DFT results

## amorphous oxide of In and Zn in the atomic ratio 1:5, O atom (bonded to 4 Zn; 3.90 Å from the defect) at an O vacancy holding two H (charge +2; as one H on metal and a hydroxyl; the missing O was bonded to 3 In; nearest metals In at 2.1 Å, In at 2.2 Å, In at 2.9 Å, Zn at 3.5 Å and In at 3.6 Å)
DFT-r2SCAN results
remark: not checked against measurements; a learned potential made the glass; without the cell's charged background, about 0.2 eV higher per unit of positive charge; with the core hole its sign may differ
O 1s binding energy shift in the initial-state approximation, relative to the O mean in the pristine film: 0.14 eV
initial-state ΔBE(O 1s) vs. the same atom without the defect: 0.18 eV

## alpha-ThSi2-type LaSi2 in I41/amd, tetragonal, after r2SCAN structural relaxation
PBEsol + Boltzmann transport with a constant mean free path results
remark: not checked against measurements
orbital MR (B ⊥ I, Bλ = 100 T nm, three-axis average): 2.3 %
orbital MR (B ⊥ I, Bλ = 1000 T nm, three-axis average): 45 %
ordinary (orbital) longitudinal magnetoresistance averaged over three axes at a field–mean-free-path product of 100 T nm: 1.3 %
ordinary (orbital) longitudinal magnetoresistance averaged over three axes at a field–mean-free-path product of 1000 T nm: 25 %

## rock-salt MgO, H_i, lowest formation energy configuration for each q
DFT-HSE06 results
remark: not checked against measurements
lowest eigenvalue of the elastic dipole tensor in charge state +1, with the Fermi level at the VBM (positive for lattice expansion): 1.4 eV
elastic dipole P_mid (intermediate eigenvalue, positive for outward expansion of the crystal), charge +1, E_F = VBM: 6.8 eV
maximum eigenvalue of the elastic dipole tensor P_ij for q = +1 and E_F = E_VBM (positive = expansive): 6.8 eV

## Ru(0001)-(2×2) with 0.25 ML of O in hcp sites, Si atom (bonded to 2 H and 2 I, and to O of the surface) of intact adsorbed SiH2I2, surface coverage 0.99 nm⁻²
PBEsol ΔSCF on r²SCAN+rVV10 geometries results
remark: not checked against measurements; at best metastable, as a reacted form is lower
vacuum-referenced Si 2p3/2 binding-energy shift (work function of the adsorbate-free surface added) vs. gas-phase SiH2I2 (Si bonded to 2 H and 2 I): -2.15 eV

## CH3CH(CH3)C(CH3)CH3* dissociation to CH3C(CH3)C(CH3)CH3* + H* over the Ru/Si-terminated CsCl-type RuSi(110) slab
rev-vdW-DF2 results
remark: not checked against measurements
energy change of the surface reaction, each species adsorbed on its own: 0.00 eV

## isolated neutral H–Bi diatomic system, lowest state found, E(AB) − E(A) − E(B)
scalar-relativistic r²SCAN results
remark: not checked against measurements; lacks spin-orbit coupling, which matters here
interaction energy at a separation of 1.1 Å: 6.380 eV
interaction energy at a separation of 1.2 Å: 2.908 eV
interaction energy at a separation of 1.3 Å: 0.657 eV
interaction energy at a separation of 1.4 Å: -0.772 eV
interaction energy at a separation of 1.5 Å: -1.643 eV

## 4H-SiC, C_Si-N_C, 4H polytype, charge +1, Cs symmetry, local vibrational mode: the 3rd highest of 3, mostly of atoms other than the defect's C and N, in a phonon gap
RPBE at r²SCAN's lattice results
remark: its lab check passed, but had no case like this
harmonic frequency: 644 cm⁻¹

## gas-phase reaction SbCl2(OMe) → SbCl2 + OMe
r²SCAN-D4//PBE0-D3(BJ) results
remark: not checked against measurements
bond dissociation enthalpy (BDE) at 298 K: 285.6 kJ mol⁻¹